Computed values

## hydroxylated α-Al$_{2}$O$_{3}$(0001) surface with 15.3 bridging OH groups per nm², C atom (in C6H14AlO2; bonded to H, O and 2 C; one of 2 alike) of the adsorbed product of the step O-H* + Al(OiPr)3 → O-Al(OiPr)2* + iPrOH, coverage 0.73 per nm²
HSE06 ΔSCF on r2SCAN+rVV10 geometries results
remark: its lab check passed, but had no case like this; the product may have lower forms
C 1s binding energy (referenced to the vacuum level of the adsorbate-free surface, calibrated to one measured line): 290.20 eV

## ligand-exchange pathway from SiH$_{3}$OCH$_{3}$ + AlH$_{3}$ to SiH$_{4}$ + AlH$_{2}$(CH$_{3}$O) in the gas phase
ωB97X-D3(BJ) results
entropy change from separated reactants to the transition state on the singlet potential energy surface at 298 K and 1 bar: -152.2 J/(mol K)
change in zero-point energy on going from the free reactants to the singlet transition state: 12.7 kJ/mol

## cubic ordered AlSb$_{0.75}$As$_{0.25}$ (space group P$\bar{4}$3m), Ni$_{i}$, an ordered alloy, in the growth that favours it most, with chemical potentials relative to the elements of -0.86 eV for Ni
r2SCAN+rVV10 with HSE06 band edges results
remark: a lower state may be missing; not checked against measurements
formation energy (charge +2, Fermi level at VBM): 1.66 eV
formation energy (charge +1, Fermi level at VBM): 1.76 eV
formation energy (charge 0, Fermi level at VBM): 2.05 eV
formation energy (charge -1, Fermi level at VBM): 3.84 eV
formation energy (charge -2, Fermi level at VBM): 5.23 eV
formation energy with the Fermi level at midgap: 2.05 eV

## cluster of 2 manganese atoms on a (0001)-oriented 4H-SiC substrate passivated with one H per uppermost Si atom, lowest form found, including any reaction with the surface
r2SCAN+rVV10 results
remark: this method missed its lab check; it reacts with the surface, and a lower structure may well be missing
average adatom–adatom binding energy per atom of the cluster, isolated-adatom reference (positive = attractive): 0.22 eV
mean adsorption energy per atom relative to free atoms (positive = exothermic): 1.12 eV

## amorphous Ga-Zn oxide (Ga:Zn = 1:5), Zn atom (bonded to 4 O; 3.25 Å from the defect) at an O vacancy holding one H (charge -1; as H on metal; the missing O was bonded to 4 Zn; nearest metals Zn at 1.9 Å, Zn at 2.0 Å, Zn at 2.1 Å, Zn at 2.2 Å and Zn at 3.4 Å)
r2SCAN meta-GGA results
remark: such values missed their lab check; a learned potential made the glass; it may ionize in a larger cell; metals trap two of the electrons, and in HSE06 such forms are almost never as stable as charge +1
QCC C_Q for Zn-67: 16.3 MHz
quadrupolar asymmetry: 0.23

## short-circuited Ru/wz-AlN/Ru heterostructure with all layers (0001)-oriented, 8 cation planes thick, hcp Ru strained to fit the film, abrupt single-domain model, with 1 N added for each outermost cation at its top interface, polarized toward the top interface, planes counted from the interface that the polarization points away from
r2SCAN+rVV10 results
remark: not checked against measurements
DOS at the Fermi level in cation layer 1: 0.0074 per eV per cation
DOS at the Fermi level in cation layer 2: 0.00077 per eV per cation
DOS at the Fermi level in cation layer 3: 7.9e-05 per eV per cation
DOS at the Fermi level in cation layer 4: 8.8e-06 per eV per cation
DOS at the Fermi level in cation layer 5: 9.5e-06 per eV per cation
DOS at the Fermi level in cation layer 6: 9e-05 per eV per cation

## α-cristobalite SiO2(101) with 4.9 single silanols per nm², W atom (in F4H3N2W; bonded to 4 F and 2 N, and to O of the surface) of the adsorbed product of the step O-WF5* + N2H4 → O-WF4(NHNH2)* + HF (earlier: WF6 binds at O-H and loses F as HF), coverage 0.61 per nm²
r2SCAN on r2SCAN+rVV10 geometries results
remark: the product may have lower forms
Bader charge on W in the ground state: 3.17 e

## ZrO2/SiO2 on Si(001), Si atom (bonded to 1 O at 1.70 Å and 2 Si at 2.42 to 2.43 Å; 0.0 Å from the defect's centre; 0.1 Å into the Si from the Si/SiO2 interface at the channel's lower face) at a Si dangling bond (backed by two Si and one O) (charge -1; 0.1 Å into the Si from the Si/SiO2 interface at the channel's lower face) in a stack
PBEsol ΔSCF on HSE06 geometries results
remark: atoms' shifts narrowly missed their lab check; one small model of the interface; the frozen core made Si's shifts 12% too large in test molecules
Si 2p BE shift vs. the same atom without the defect: -1.37 eV
initial-state contribution to the Si 2p core-level shift relative to the same atom without the defect: -1.03 eV
final-state relaxation contribution to the Si 2p BE shift vs. the same atom with no defect: -0.34 eV

## gaseous WI6, name: tungsten hexaiodide
PBE0-D3(BJ)//ωB97X-D3(BJ) results
remark: not checked against measurements; the neutral has a lower form; this method's vertical and adiabatic electronic energies are in an impossible order, so at least one is poor
adiabatic electron affinity (AEA): 4.14 eV

## H$_{3}$PO$_{4}$ attack on a ScCl$_{2}$(H$_{2}$O)-NHSc(OH)$_{2}$(H$_{2}$O) cluster representing ScN with Sc–N bond rupture in aqueous medium, 3 further explicit waters, etchant at 1 mol/L, a path on which the metal first binds the new group
B3LYP-D4/C-PCM results
remark: this method missed its lab check; rough, as its top isn't a saddle; the metal has fewer neighbors than in many solids, so may react far more easily than its film; the metal may hold too few waters; ωB97M-V's barriers on metals are below measured ones; forms with a further bridge, which can be much lower, were left out
Gibbs energy change at 25 °C on going from the structure at the foot of the ωB97M-V barrier to the one at its top: 68.3 kJ/mol

## amorphous Ga-Zn oxide (Ga:Zn = 2:1), Ga atom (bonded to 4 O; 3.99 Å from the defect) at interstitial H (charge -1; as H on metal; nearest metals Ga at 1.6 Å, Zn at 1.8 Å, Ga at 3.0 Å, Ga at 3.1 Å and Ga at 3.2 Å)
r2SCAN meta-GGA results
remark: such values missed their lab check; a learned potential made the glass; usually not the lowest form at this charge; includes a lasting rearrangement of the glass
⁷¹Ga quadrupole coupling C_Q (eQV_zz/h): -19.0 MHz
quadrupolar asymmetry: 0.27

## aqueous cleavage of the Si-O bond of Si(OH)3-OC2H5 (a cluster model of deposited SiO2) by HF with H3O⁺, 3 further explicit waters, etchant at 1 mol/L, its parts already together, associative path
PBE0-D3(BJ)/SMD//B3LYP-D4 results
remark: this method missed its lab check
Gibbs free energy of the reactant complex relative to the separated reactants at 25 °C: 17.4 kJ/mol
Gibbs energy change at 25 °C on going from the separated reactants to transition state 1 (Si-F formation accompanied by 3 H transfers): 63.5 kJ/mol
Gibbs free energy change for forming the intermediate adduct from the separated reactants at 25 °C: 15.5 kJ/mol
free energy of the second transition state (Si–O bond breaking) relative to the isolated reactants at 25 °C: 19.5 kJ/mol
relative free energy of the product complex (PC) at 25 °C, with the sum of the isolated reactants set to zero: -8.6 kJ/mol

## amorphous HfO$_{2}$/monolayer WSe$_{2}$ stack, O atom (bonded to 3 Hf at 2.08 to 2.21 Å; 3.9 Å from the defect's centre; 2.8 Å into the amorphous HfO2 from the interface) at an O vacancy (charge 0; 1.5 Å into the amorphous HfO2 from the interface) in a stack
HSE06 ΔSCF on HSE06+D3(BJ) geometries results
remark: atoms' shifts narrowly missed their lab check; one small model of the interface
O 1s BE shift vs. the same atom without the defect: -0.11 eV

## pristine (101) facet of anatase TiO$_{2}$, N atom (bonded to N and O) of intact adsorbed N2O, coverage 0.86 per nm²
r2SCAN ΔSCF on r2SCAN+rVV10 geometries results
remark: less sure, as electrons probably drifted into a level that the hole pulls down
N 1s binding energy (referenced to the vacuum level of the adsorbate-free surface, calibrated to one measured line): 411.29 eV

## rhombohedral Al$_{5}$Mo (space group R$\bar{3}$c), (N$_{i}$–V$_{Al}$) defect complex, vacancy on the 18e Al site
RPBE results
remark: not checked against measurements; probably only metastable against splitting into two defects
relative formation energy of N (most stable site = 0) under extreme Al-rich conditions, at which a native defect forms at no energy cost: 1.30 eV
relative formation energy of N (most stable site = 0) under extreme Mo-rich conditions, at which a native defect forms at no energy cost: 0.81 eV
ΔE$_{f}$ relative to the most stable N site (midpoint chemical potentials): 1.05 eV

## AlN(10-10), with one NH2 on each top Al and one H on each top N, band of the Al-N stretch of NH2 bonded to Al (mixed with the motion of the slab's own bonds; rock of NH2 bonded to Al; 5 modes per cell) at the reacting site after the step N-H* + HfCl4 → N-HfCl3* + HCl, 0.9 nm² cell
GGA-PBEsol results
remark: the product may have lower forms
harmonic freq. (intensity-weighted avg.): 722 cm⁻¹

## Si–N bond rupture upon H$_{3}$PO$_{4}$ attack on the silicon nitride model compound SiF$_{3}$-NHSiH$_{3}$ in aqueous media, 1 further explicit water, etchant at 1 mol/L, associative path
r2SCAN-D4/SMD//B3LYP-D4 results
remark: this method missed its lab check
Gibbs energy ΔG at 25 °C of the third intermediate (an adduct) referenced to infinitely separated reactants: -29.3 kJ/mol
TS4 free energy relative to the separate reactants at 25 °C (Si-N breaks, 2 H transfers): 18.3 kJ/mol
relative free energy of the product complex (PC) at 25 °C, with the sum of the isolated reactants set to zero: -54.6 kJ/mol

## vacancy-compensated Mg-doped Pca2₁ Hf$_{0.5}$Zr$_{0.5}$O$_{2}$, Mg on 3.12% of cation sites and vacancies on 1.56% of O sites, clamped to the polar phase's (001) plane at +1% biaxial strain, in its own lowest orientation, one quasi-random Zr16Hf15MgO63 cell
DFT-LDA results
remark: not checked against measurements
minimum pseudocubic lattice parameter: 4.969 Å
pseudocubic lattice parameter b$_{pc}$, with a$_{pc}$ ≤ b$_{pc}$ ≤ c$_{pc}$: 5.046 Å
largest pseudocubic lattice parameter: 5.240 Å

## the reaction Hf(CH3O)(MeCp)2(CH3)* + H* → Hf(CH3O)(MeCp)2* + CH4* on Si-terminated HfSi(210) (axes b < c < a)
r2SCAN+rVV10//rev-vdW-DF2 results
remark: this method puts whole depositions too far uphill
reaction energy with each species adsorbed separately: -0.87 eV

## anionic HF$_{2}$⁻ etching of the In-O bond of the In(OH)$_{2}$(H$_{2}$O)-OSn(OH)$_{3}$ cluster (model of an In, Ga, Zn or Sn oxide, e.g. IGZO or ITO) in water, 3 further explicit waters, etchant at 1 mol/L, a path on which the metal first binds the new group
ωB97M-V/C-PCM//B3LYP-D4 results
remark: this method missed its lab check; includes the metal's uptake of water; the metal may hold too few waters; forms with a further bridge, which can be much lower, were left out
Gibbs free energy of the reactant complex relative to the separated reactants at 25 °C: -98.8 kJ/mol
ΔG at 25 °C from the separated reactants to the first transition state (In–F bond formation with hydrogen transfer): -95.3 kJ/mol
free-energy barrier height of TS2 vs. free reactants (In–F made, In–O broken), 25 °C: -112.4 kJ/mol
G(INT2) − G(separated reactants) at 25 °C (bond intact, new non-aqua ligand on the metal): -174.5 kJ/mol
G$_{rel}$ of the 3rd TS (In-O bond-breaking step, T = 25 °C, zero at isolated reactants): -115.5 kJ/mol

## cubic aluminium antimonide (AlSb) (space group F$\bar{4}$3m), coherent (111) twin boundary, a rotation twin
LDA on r2SCAN geometries results
remark: not checked against measurements
fault energy per unit area: 9.6 mJ/m²

## gas-phase dissociative electron attachment e⁻ + GaF3(SMe2) → GaF2(SMe2) + F⁻
CCSD(T)//ωB97X-D3(BJ) results
remark: not checked against measurements
thermochemical threshold E$_{th}$(0 K): 2.31 eV

## 1L CuInP$_{2}$Se$_{6}$ (CuInP$_{2}$S$_{6}$ prototype), at -2% biaxial strain, relaxed from a polar start, dipole pointing up
PBEsol with spin-orbit coupling results
remark: not checked against measurements; another form is lower than the polar one
zone-center VBM energy with the top-side vacuum level set to zero: -5.101 eV
Γ-point CB edge position vs. top vacuum level: -4.134 eV

## gas-phase dissociative ionization e⁻ + Zr(MeCp)Me → Zr(MeCp) + CH3⁺ + 2 e⁻
CCSD(T)//ωB97X-D3(BJ) results
remark: not checked against measurements; a ground state's spin is unsure
thermochemical threshold E$_{th}$(0 K): 12.98 eV

## HfO2 (space group Pca21), Sc on Hf's site next to Ta on Hf's site, charge +1, spin 1/2, about C1 symmetry, nucleus: Hf with 7 O at 2.01 to 2.24 Å, 2.24 Å from the atom with the most spin
r2SCAN on HSE06 geometries results
remark: the electron may be partly the host's own
net unpaired spin inside the atomic Voronoi polyhedron: -0.012 electrons

## gas-phase abstraction Pt(MeCp)(CH3)3 + Br → Pt(cyclo[C(CH2)CHCHCHCH])(CH3)3 + HBr
transition-state theory with Eckart tunneling on r2SCAN-D4//ωB97X-D3(BJ) results
remark: not checked against measurements
common logarithm of the high-pressure limiting rate coefficient in cm³ molecule⁻¹ s⁻¹ at 100 °C: -9.6
common logarithm of the high-pressure limiting rate coefficient in cm³ molecule⁻¹ s⁻¹ at 200 °C: -9.7
common logarithm of the high-pressure limiting rate coefficient in cm³ molecule⁻¹ s⁻¹ at 300 °C: -10.0
common logarithm of the high-pressure limiting rate coefficient in cm³ molecule⁻¹ s⁻¹ at 400 °C: -10.2

## the reaction SiH2I2* → SiHI2* + H* on Ni-terminated δ-Ni2Si(100) (axes b < a < c) precovered with 13.4 Si per nm², 1.05 nm² cell
RPBE//rev-vdW-DF2 results
remark: the surface itself rearranges; the reactant is unbound in this method, so this means little
forward activation barrier from the adsorbed reactant: 0.46 eV

## fluorinated m-HfO$_{2}$($\bar{1}$11) with 18.3 F/nm², reaction Hf* + 4 F* + 3 CH3OH(g) → Hf vacancy + HfF(OCH3)3(g) + 3 HF(g) at a top Hf atom (originally bonded to 6 F; already out on the surface, 6.3 Å from its lattice site), in a rebuilt form of the surface, 1.31 nm² cell
RPBE//r2SCAN+rVV10 results
remark: r2SCAN+rVV10 missed its lab check on which materials etch; the surface has many rebuilt forms, and lower ones may exist; the surface is metastable, as it has a lower form
overall reaction energy per atom removed: 2.38 eV

## diffusion of the pair of substitutional Mo and a vacancy on Si sites along the Σ11 (113)[1-10] symmetric tilt grain boundary in fluorite NiSi2
r2SCAN meta-GGA results
remark: not checked against measurements; not relaxed in its magnetic state
lowest-direction migration energy relative to bulk: -0.22 eV
migration barrier in the easiest direction minus the bulk's, plus the segregation energy: -0.60 eV

## non-crystalline InGaZnO$_{4}$, O atom (of those within 4 Å) whose 1s level changes most at an O vacancy (charge +2)
LAK ΔSCF on r2SCAN geometries results
remark: not checked against measurements; a learned potential made the glass; without the cell's charged background, about 0.2 eV higher per unit of positive charge; some sites include a lasting rearrangement of the glass
O 1s BE shift vs. the defect-free film's O mean (average of 71 sites): 0.37 eV
O 1s BE shift vs. the defect-free film's O mean (lowest of 71 sites): -0.64 eV
O 1s chemical shift with respect to the average O 1s binding energy in the defect-free film, highest of 71 sites: 1.27 eV
average O 1s BE shift for the 5 sites with 2 In and 1 Ga nearest neighbors (vs. the O mean in the defect-free film): 0.16 eV

## R3m γ-InSe with 3.12% Cl_Se (Cl concentration 5.3×10²⁰ cm⁻³), bulk layered crystal, periodic array of neutral dopants, site beside 3 In (in its layer's upper half, along z), at the undoped r2SCAN+rVV10 lattice, no spin-orbit coupling
LAK on r2SCAN+rVV10 geometries results
remark: not checked against measurements
impurity scattering potential for electrons (rms matrix element times cell volume) at q = 0.94 Å⁻¹ and 0.76 eV from the conduction band edge: 92 eV Å³

## amorphous ternary oxide containing indium and zinc in a mole ratio of 2 to 1, O atom (bonded to 3 In and 1 Zn; 2.89 Å from the defect) at an O vacancy with one H 3.1 Å away (charge -1; as H on metal; the missing O was bonded to 3 In; the metals nearest to the vacant site are In at 1.5 Å, In at 2.1 Å, In at 2.4 Å, Zn at 2.4 Å and In at 3.6 Å)
HSE06 on r2SCAN geometries results
remark: such values missed their lab check; a learned potential made the glass; it may ionize in a larger cell; metals trap two of the electrons, and in HSE06 such forms are almost never as stable as charge +1; includes a lasting rearrangement of the glass
¹⁷O quadrupolar coupling constant C_Q: 2.97 MHz